Calculated properties

r2SCAN+rVV10 gives amorphous Sn48Ge20In16Zn16 oxide (remark: a learned potential made the glass) an average Born effective charge of Ge of 3.57 e, an average Born effective charge of In of 3.36 e, an average Born effective charge of O of -2.03 e, an average Born effective charge of Sn of 4.06 e and an average Born effective charge of Zn of 2.26 e.

r2SCAN+rVV10 gives amorphous hafnium zirconium scandium oxide (Hf0.45Zr0.37Sc0.18O1.91) (remark: a learned potential made the glass) an average Born effective charge of Hf of 5.05 e, an average Born effective charge of O of -2.55 e, an average Born effective charge of Sc of 3.87 e and an average Born effective charge of Zr of 5.16 e.

r2SCAN+rVV10 predicts that amorphous Se-As-Ge (31 at.% As and 13 at.% Ge, balance Se) (remark: a learned potential made the glass) has an average Born effective charge of As of 1.17 e, an average Born effective charge of Ge of 2.44 e and an average Born effective charge of Se of -1.22 e.

r2SCAN+rVV10 predicts that amorphous Al30Si30Mg26P14 oxide (remark: a learned potential made the glass) has an average Born effective charge of Al of 2.74 e, an average Born effective charge of Mg of 2.08 e, an average Born effective charge of O of -1.66 e, an average Born effective charge of P of 3.41 e and an average Born effective charge of Si of 3.09 e.

r2SCAN+rVV10 gives amorphous Ta69Ga26Bi5 oxide (remark: a learned potential made the glass) an average Born effective charge of Bi of 4.43 e, an average Born effective charge of Ga of 3.33 e, an average Born effective charge of O of -2.37 e and an average Born effective charge of Ta of 5.90 e.

r2SCAN+rVV10 predicts that amorphous zirconium bismuth titanium oxide (Zr0.5Bi0.28Ti0.22O1.86) (remark: a learned potential made the glass) has an average Born effective charge of Bi of 4.28 e, an average Born effective charge of O of -2.62 e, an average Born effective charge of Ti of 4.83 e and an average Born effective charge of Zr of 5.23 e.

r2SCAN+rVV10 gives amorphous Ge30Se50Te20 (remark: a learned potential made the glass) an average Born effective charge of Ge of 2.36 e, an average Born effective charge of Se of -1.33 e and an average Born effective charge of Te of -0.24 e.

r2SCAN+rVV10 predicts that amorphous lanthanum titanium oxide (La0.61Ti0.39O1.695) (remark: a learned potential made the glass) has an average Born effective charge of La of 4.25 e, an average Born effective charge of O of -2.53 e and an average Born effective charge of Ti of 4.33 e.

r2SCAN+rVV10 predicts that amorphous aluminum germanium oxide (Al0.59Ge0.41O1.705) (remark: a learned potential made the glass) has an average Born effective charge of Al of 2.84 e, an average Born effective charge of Ge of 3.38 e and an average Born effective charge of O of -1.80 e.

r2SCAN+rVV10 predicts that amorphous IGTO (In:Sn:Ga = 58:33:9) (remark: a learned potential made the glass) has an average Born effective charge of Ga of 3.00 e, an average Born effective charge of In of 3.31 e, an average Born effective charge of O of -2.11 e and an average Born effective charge of Sn of 4.01 e.

r2SCAN+rVV10 predicts that amorphous hafnium silicon lanthanum titanium oxide (Hf0.52Si0.28La0.14Ti0.06O1.93) (remark: a learned potential made the glass) has an average Born effective charge of Hf of 4.81 e, an average Born effective charge of La of 4.21 e, an average Born effective charge of O of -2.25 e, an average Born effective charge of Si of 3.47 e and an average Born effective charge of Ti of 4.56 e.

r2SCAN+rVV10 predicts that amorphous Sn44Al30Si14In12 oxide (remark: a learned potential made the glass) has an average Born effective charge of Al of 2.92 e, an average Born effective charge of In of 3.35 e, an average Born effective charge of O of -1.95 e, an average Born effective charge of Si of 3.30 e and an average Born effective charge of Sn of 3.99 e.